Computed values

According to RPBE ΔSCF on r2SCAN+rVV10 geometries, a surface Mo atom (bonded to 10 Mo, and to C and Mo of the adsorbate; 0.1 Å above the adsorbate-free surface's top heavy atom) beside intact adsorbed Mo(C6H6)2 on pristine Mo(110) (surface coverage 0.89 nm⁻²) (remark: its lab check passed, but had no case like this; partly dissociated, with a bond stretched by over 18%; at best metastable, as a reacted form is lower) has a Mo 3d5/2 core-level binding energy relative to E_F (calibrated against one experimental peak) of 227.85 eV and a Mo 3d5/2 core-level shift with respect to the substrate line of -0.05 eV.